Computed values

NiFeSb (F-43m) by PET-OMat-S (machine-learned potential) (remark: not the ground state) → lowest ω_opt(Γ) (< 0 if imaginary) 155.9 cm-1
Zn2Ni3O5 (R-3m), spins alternating (11-20) planes by PBEsol (remark: doubtful: the cell isn't fully relaxed) → average volume per atom 9 A^3/atom
BaNiHfO4 (#107) by PBEsol → theoretical density 8.064 g/cm³, mean distance to the closest neighbouring atom 2.056 Å, cell parameter a 3.698 Å, c 13.21 Å, Ni-site bond length averaged over the 4 nearest neighbours 1.868 Å
Sb4GaVO10 (Cm), -2.4% biaxial strain in the (001) plane by PET-OMat-S (machine-learned potential) → average volume per atom 15 A^3/atom
GeSn3O4 (#8), external pressure of 2 GPa by PBEsol → electron effective mass m* 0.28 m₀
CaSnZr2Se6 (#123) by PBE → average volume per atom 28 A^3/atom
SrHfRu4Si4 (#12), ε_biax = +0.8% in the (010) plane by r²SCAN → DOS near EF (about ±0.2 eV) 0.449 states/eV per atom
CdI2-type TiTe2 by r2SCAN+rVV10 → DOS near EF (about ±0.2 eV) 0.395 states/eV per atom, mean Fermi speed 4.075 10⁵ m/s
B1 InP by LDA → bulk elastic modulus 89 GPa [lab value: bulk modulus 130 GPa (6-coordinate, high-pressure phase)]
LiZn3B (#191), external pressure of 6 GPa by MACE-MPA-0 (machine-learned potential) → average volume per atom 13 A^3/atom
RuCu2Al (#225) by PBEsol → DOS near EF (about ±0.2 eV) 0.595 states/eV per atom, mean Fermi speed 3.801 10⁵ m/s, elastic stiffness coefficient c11 180.7 GPa, elastic stiffness coefficient c12 194.1 GPa, elastic stiffness coefficient c44 110.0 GPa, directionally averaged bare plasma frequency 4.801 eV
WTcO6 (#123) by optB88-vdW → DOS near EF (about ±0.2 eV) 0.200 states/eV per atom
LaYO3 (#156) by PW91 → average volume per atom 15 A^3/atom
BaCaZr2O6 (P4/mmm) by WC (remark: doubtful: it includes the strain energy of another functional's geometry) → formation energy per atom -3.3 eV/atom
SnNb2S6, sheet by SCAN → theoretical bandgap 0.0 eV
GaAl4P5 (#160), ε_biax = +1% in the (0001) plane by PBEsol → cell parameter a 3.903 Å, c 47.06 Å, theoretical density 2.668 g/cm³, mean distance to the closest neighbouring atom 2.368 Å, shortest Al nearest-neighbour distance 2.366 Å, longest Al–neighbour distance in the first coordination sphere 2.382 Å